When Cu4MgMnS8Si2 [Pm] is calculated with DFT-HSE06, the formation energy is -0.82 eV/atom.